Calculated properties

r2SCAN predicts that Ag2Zn3O4 (#164) has a net magnetization of 0.00 μB/atom.
HSE06+D3 predicts that AlWO5 (C2221) has a net magnetization of 0.00 μB/atom.
HSE06 gives Na21CaZr12O35(NO2) (#6) a net magnetization of 0.00 μB/atom.
r2SCAN+U predicts that Sr2CoPdO4 (#7) has a net magnetization of 0.00 μB/atom.
r2SCAN gives MgPtMoO6 (#13) a net magnetization of 0.00 μB/atom.
r2SCAN+rVV10 predicts that PtSc2S4 (#15) has a net magnetization of 0.00 μB/atom.
r2SCAN gives Ca2Ni2O5 (#55) a net magnetization of 0.00 μB/atom.
r2SCAN gives CaCoCrWSe6 (#1) (remark: the magnetic order is undecided) a net magnetization of 0.01 μB/atom.
r2SCAN+rVV10 gives CaMg4Te5 (#12) a net magnetization of 0.00 μB/atom.
r2SCAN+rVV10 gives Fe2AuAs (Pnma) (remark: the magnetic order is undecided) a net magnetization of 1.28 μB/atom.
r2SCAN gives Ti15MnC15H (#166) a net magnetization of 0.09 μB/atom.
r2SCAN+rVV10 gives AgCuPtS2 (Pmm2) a net magnetization of 0.00 μB/atom.
r2SCAN+U gives CoNbF6 (#14) a net magnetization of 0.00 μB/atom.
r2SCAN gives Cu2AlS3 (#9) a net magnetization of 0.00 μB/atom.
HSE06 predicts that Rb2SnO3 (#63) has a net magnetization of 0.00 μB/atom.
r2SCAN+rVV10 predicts that MgHg7Te8 (#115) has a net magnetization of 0.00 μB/atom.
r2SCAN+rVV10 predicts that LiAlGe2As4 (#82) has a net magnetization of 0.00 μB/atom.
r2SCAN+rVV10 gives SiP2N4S (#2) a net magnetization of 0.00 μB/atom.
r2SCAN+U gives CaCu5O6 (P42/mmc) a net magnetization of 0.00 μB/atom.
r2SCAN gives Ag3(SeO4)F (#215) a net magnetization of 0.00 μB/atom.
r2SCAN predicts that Cu3ScO3 (#13) has a net magnetization of 0.00 μB/atom.
r2SCAN+rVV10 predicts that Ti2OSe2 (#62) has a net magnetization of 0.08 μB/atom.
r2SCAN+U+rVV10 predicts that Sn2VO5 (P-1) has a net magnetization of 0.00 μB/atom.
r2SCAN gives AuNbN2 (#166) a net magnetization of 0.00 μB/atom.
r2SCAN gives triclinic Mg2B2O5 a net magnetization of 0.00 μB/atom.
PBEsol gives Mn2MoSi (#225) a net magnetization of 0.00 μB/atom.
r2SCANh gives body-centered tetragonal NbO2 (#88) a net magnetization of 0.00 μB/atom.
r2SCAN gives Ag3AlGe2 (#51) a net magnetization of 0.00 μB/atom.
r2SCAN predicts that Sr2GeO3 (#14) has a net magnetization of 0.00 μB/atom.
r2SCAN predicts that Co23Ni3 (#215) has a net magnetization of 1.73 μB/atom.
r2SCAN gives V12Al3C8 (#193) a net magnetization of 0.00 μB/atom.
r2SCAN gives CaB2O4 (#14) a net magnetization of 0.00 μB/atom.